r²SCAN, from the optical spectrum predicts that SrMn<sub>3</sub>Al<sub>9</sub> in C2/m, monoclinic has a plasma frequency of the conduction electrons of 2.54 eV.
r²SCAN+rVV10 gives RbSnH in P2<sub>1</sub>/m, monoclinic a crystal density of 3.82 g/cm³, a formation energy with respect to competing phases of -19 meV/atom and an atomisation energy per atom of 2.49 eV atom⁻¹.
Boltzmann equation in r²SCAN gives MgGeTeO<sub>6</sub> in P-31c, trigonal a Wigner coherence term as a fraction of the total lattice thermal conductivity at 300 K (r2SCAN, Boltzmann transport) of 3.22 %, an anisotropy factor κ<sub>lat</sub>(max)/κ<sub>lat</sub>(min) at T = 300 K from the BTE with the r2SCAN meta-GGA of 2.31, a lattice thermal conductivity along the least conductive direction at 300 K (BTE, r2SCAN) of 6.33 W/(m·K), a mean fractional phonon linewidth at T = 300 K from r²SCAN Boltzmann transport calculations of 1.17 % and a r2SCAN direction-averaged lattice thermal conductivity κ<sub>L</sub> at 300 K of 11.88 W/(m·K).
r²SCAN, from the elastic constants predicts that KBO<sub>2</sub> in R-3c, rhombohedral has a longitudinal sound velocity v<sub>l</sub> (polycrystalline average) of 4.92 km s⁻¹, a v<sub>t</sub> (polycrystal) of 2.54 km s⁻¹ and an elastic Debye temperature of 339 K.
PBEsol, from the Fermi surface predicts that Sr3Ni7N4 in Immm has a ⟨ω<sub>p</sub>⟩ of 2.16 eV.
DFT-r2SCAN gives the (001) surface of MnIrBr6 in C2 a surface energy of 0.0 J m⁻².
r²SCAN+rVV10 gives Sc<sub>3</sub>Pd<sub>4</sub>Ge<sub>4</sub> (1 1 0) in Immm, orthorhombic a work function of 4.0 eV.
r²SCAN+rVV10 predicts that Th<sub>2</sub>Cu<sub>2</sub>Sn in P4/mbm, tetragonal has a B<sub>0</sub> of 95 GPa.